Calculated properties

Calculations on the N<sub>O</sub>–F<sub>i</sub> complex in monoclinic HfO<sub>2</sub> (charge -1, spin 1/2, on the O site with 3 Hf at a mean 2.08 Å, about C1 symmetry, nucleus: Hf with 7 O at 2.04 to 2.25 Å, 4.37 Å from the atom with the most spin) with DD-PBE0 on HSE06 geometries (remark: this charge is never the stable one) yield a net spin on the atom (in its Voronoi cell) of 0.004 electrons. Calculations on Au on Hf's site in HfZrO4 (space group Pc) (an ordered alloy, in its lowest form at each charge) with r²SCAN (remark: not checked against measurements) yield a relaxation volume (charge +1, Fermi level at the valence band top) of 3.1 Å³, a relaxation volume (charge +1, Fermi level at the conduction band bottom) of 5.1 Å³, a slope of the formation energy with tensile biaxial strain in the (001) plane (charge +1, Fermi level at the valence band top) of -62 meV/% and a slope of the formation energy with tensile strain under uniaxial stress along [100] (charge +1, Fermi level at the valence band top) of -74 meV/%. Calculations on bismuth palladium oxide (Bi<sub>2</sub>PdO<sub>4</sub>) (space group #108) (structure optimized with r2SCAN) with PBEsol (remark: it has a gap, or nearly one, in some functional, so may be no metal) yield a mean Fermi velocity of 3.64 ×10⁵ m/s. With harmonic transition-state theory on rev-vdW-DF2, we obtain for the reaction CH* → C* + H* on Si-terminated MnP-type RhSi(011) (axes b < a < c) (remark: this method missed its lab check on barriers) a log10 of the forward rate constant in s⁻¹ (200 °C) of -1.1, a log10 of the forward rate constant in s⁻¹ (300 °C) of 1.4, a log10 of the forward rate constant in s⁻¹ (400 °C) of 3.2 and a log10 of the backward rate constant in s⁻¹ (300 °C, per site at unit coverages) of 6.6. With r²SCAN, we obtain for an O atom (neighbours In at 2.11 Å (which has 5 O), In at 2.12 Å (5 O), In at 2.13 Å (5 O); 2.81 Å from the defect) at an O vacancy (charge 0; the missing O was bonded to 1 In, 1 Ga and 1 Zn; nearest metals Ga at 1.7 Å, Zn at 1.8 Å, In at 2.4 Å, Zn at 3.2 Å and In at 3.4 Å) in amorphous InGaZnO4 (remark: not checked against measurements; a learned potential made the glass; with the core hole its sign may differ) an initial-state O 1s binding-energy shift (relative to its element's mean in the defect-free film) of 0.06 eV and an initial-state O 1s binding-energy shift (relative to the same atom without the defect) of 0.45 eV. Calculations on an extra Rh atom in amorphous TiN (relaxed from the largest voids, mean over sites) with r²SCAN (remark: a learned potential made the glass) yield a Bader charge of Rh (at the easiest hop's saddle) of -0.46 e, a Bader volume of Rh (at the easiest hop's saddle) of 18.9 Å³, a magnetic moment of Rh (at the easiest hop's saddle) of 0.0 μB and a distance from Rh to its nearest atom (at the easiest hop's saddle) of 2.01 Å. Calculations on pentakis(dimethylamido)tantalum adsorbed on a full inhibitor layer of acetic acid (bound by AcOH → C2H3O2* + ½ H2; 7.6 per nm²), less one molecule per cell, on clean Ru(0001) (1.57 nm² surface unit cell) with optB88-vdW//r2SCAN+rVV10 (remark: not checked against measurements) yield a molecular adsorption energy (negative if bound) of -0.81 eV. With HISS, we obtain for Ta on Si's site in diamond cubic Si (space group Fd-3m) (net spin 1 μB at charge 0 and 2 μB at charge -1) (remark: such values missed their lab check) an emission width at 0 K (electron capture at charge 0) of 0.07 eV and an emission width at 0 K (hole capture at charge -1) of 0.07 eV. With ωB97M-V//ωB97X-D3(BJ), we obtain for gaseous GaMe2(NSi2H6) (name: (disilylamido)dimethylgallium) a change in the cation's energy on relaxing from the neutral's geometry of -0.74 eV. With ωB97X-D3(BJ), we obtain for gaseous Cu(OAc)⁺ (doublet, cation of: (acetato)copper) a zero-point energy of 1.383 eV, a lowest harmonic wavenumber of 20 cm-1 and a highest harmonic wavenumber of 3200 cm-1. Calculations on the P<sub>Si</sub>–S<sub>O</sub> complex in α-quartz SiO<sub>2</sub> (space group #154) (charge -1, atom: S with 1 Si at 2.01 Å, part of the defect) with r²SCAN yield a Bader charge of S (ground state) of -1.30 e. Calculations on the gas-phase ion-pair formation e⁻ + RuCpCl → RuCl⁺ + Cp⁻ + e⁻ with CCSD(T)//ωB97X-D3(BJ) (remark: not checked against measurements; some of this molecule's thresholds have a large triples correction) yield a thermochemical threshold energy at 0 K of 11.15 eV. With DD-PBE0 on HSE06 geometries, we obtain for the C<sub>O</sub>–V<sub>O</sub> complex in bixbyite In<sub>2</sub>O<sub>3</sub> (space group #206) (charge +1, spin 1/2, about C1 symmetry, nucleus: In with 5 O at 2.18 to 2.26 Å and 1 C at 2.21 Å, 2.21 Å from the atom with the most spin) (remark: this charge is never the stable one; the isotropic part lacks core polarization) an isotropic ¹¹⁵In hyperfine coupling a of -73.7 MHz and an axial ¹¹⁵In hyperfine coupling b (A∥ = a + 2b) of 7.81 MHz. Calculations on P segregated at the fcc Ir Σ5 (310)[001] symmetric tilt GB (interstitial solute, N/A = 1.07 nm⁻²) with r2SCAN + Landauer transport (remark: this method missed its lab check on pure metals' clean boundaries; may not be converged) yield a specific resistance added to the clean boundary's of -0.012 fΩ m², a specific resistance of 0.777 fΩ m², a mean electron reflection probability of 61.4 % and a Landauer conductance per area of 0.7899 ×10¹⁵ S/m². Calculations on a C atom (bonded to 1 H at 1.10 Å and 3 Si at 1.92 to 2.15 Å; 2.2 Å from the defect's centre; 0.9 Å into the amorphous SiO2 from the interface at the Si face (0001) of 4H-SiC) at an O vacancy (charge +2; 2.0 Å into the amorphous SiO2 from the interface at the Si face (0001) of 4H-SiC) in a stack of nitrided SiO<sub>2</sub>/4H-SiC (polar faces) with HSE06 ΔSCF (remark: atoms' shifts narrowly missed their lab check; one small model of the interface; atoms move off their sites; includes this model's interface dipole) yield a core-level C 1s binding-energy shift (relative to the mean line inside the 4H-SiC without the defect) of 1.42 eV. With r²SCAN, we obtain for an O atom (bonded to 2 In and 2 Ga; 3.30 Å from the defect) at interstitial H (charge -1; as a hydroxyl; nearest metals In at 2.4 Å, In at 2.6 Å, In at 2.6 Å, Ga at 2.7 Å and In at 3.0 Å) in amorphous In-Ga-Zn-O (In:Ga:Zn = 5:1:3) (remark: such values missed their lab check; a learned potential made the glass; the structure isn't a minimum in HSE06; it may ionize in a larger cell; metals trap two of the electrons, and in HSE06 such forms are almost never as stable as charge +1) a quadrupole coupling C_Q of ¹⁷O of -2.24 MHz and a field-gradient asymmetry η of 0.55. With r2SCAN-D4//ωB97X-D3(BJ), we obtain for the gas-phase ion-pair formation e⁻ + WCpH → WH⁺ + Cp⁻ + e⁻ (remark: not checked against measurements) a thermochemical threshold energy at 0 K of 10.38 eV. With DD-PBE0 on r2SCAN+rVV10 geometries, we obtain for anatase TiO<sub>2</sub>:Te (1 Te_Ti per 16 f.u.) (C2 space group, no applied stress) (remark: not checked against measurements; functionals give different space groups) a theoretical band gap of 1.64 eV. With PBE0-D3(BJ)//ωB97X-D3(BJ), we obtain for the metathesis reaction SiHCl<sub>3</sub> + Al(CH<sub>3</sub>)<sub>3</sub> → SiHCl<sub>2</sub>CH<sub>3</sub> + Al(CH<sub>3</sub>)<sub>2</sub>Cl in the gas phase (remark: not checked against measurements) an activation enthalpy at 298 K (from separated reactants, singlet path) of 49.2 kJ/mol. With ωB97M-V//ωB97X-D3(BJ), we obtain for the gas-phase dissociation IBr⁺ → I⁺ + Br (remark: not checked against measurements) a dissociation energy at 0 K of 2.25 eV. With transition-state theory on RPBE//r2SCAN+rVV10, we obtain for the reaction SiH4(g) → SiH3* + H* (dissociative adsorption; SiH3 goes to the As atom and H to the Ga atom) at a threefold atom at the trench's edge and the dimer atom that it bears (bare Ga and bare As) on GaAs(001)-β2(2×4), clean (surface cell area 2.55 nm²) (remark: r2SCAN+rVV10 missed its lab check on barriers) a log10 of the rate of crossing the barrier in s⁻¹ (from the gas at 1 Torr, per free site, 400 °C) of -6.3, a log10 of the rate of crossing the barrier in s⁻¹ (from the gas at 1 Torr, per free site, 550 °C) of -4.6 and a log10 of the rate of crossing the barrier in s⁻¹ (from the gas at 1 Torr, per free site, 700 °C) of -3.4. Calculations on bromine loss from adsorbed SiH<sub>2</sub>Br (SiH<sub>2</sub>Br* → SiH<sub>2</sub>* + Br*) on the Si/Ti-terminated C54-TiSi<sub>2</sub>(131) slab with bulk axes a < b < c with harmonic transition-state theory on optB88-vdW//rev-vdW-DF2 (remark: the same calculation in rev-vdW-DF2 missed its lab check on barriers) yield a log10 of the forward rate constant in s⁻¹ (200 °C) of 12.6, a log10 of the forward rate constant in s⁻¹ (300 °C) of 12.6, a log10 of the forward rate constant in s⁻¹ (400 °C) of 12.6 and a log10 of the backward rate constant in s⁻¹ (300 °C, per site at unit coverages) of 4.9. Calculations on gaseous GeMe3(OPh) (name: trimethyl(phenoxy)germane) with ωB97M-V without VV10//ωB97X-D3(BJ) (remark: not checked against measurements) yield a mean static electronic polarizability of 20.8 Å³. With harmonic transition-state theory on rev-vdW-DF2, we obtain for cyclo[CH(SiCl<sub>3</sub>)CHCHCHCH]* -> (Cp)* + SiCl<sub>3</sub>* on Si-terminated NbSi<sub>2</sub>(10-12) (remark: this method missed its lab check on barriers) a log10 of the forward rate constant in s⁻¹ (200 °C) of -1.9, a log10 of the forward rate constant in s⁻¹ (300 °C) of 0.7, a log10 of the forward rate constant in s⁻¹ (400 °C) of 2.5, a log10 of the backward rate constant in s⁻¹ (300 °C, per site at unit coverages) of -3.2 and a log10 of the reaction probability per collision from the gas (300 °C) of -6.8.